Calculated properties

Calculations on BaPtH6 (R-3m) with r2SCAN yield an enthalpy of formation of -0.55 eV per atom.
Calculations on Ni2SnBi (Pmmn) with r2SCAN yield an enthalpy of formation of -0.09 eV per atom.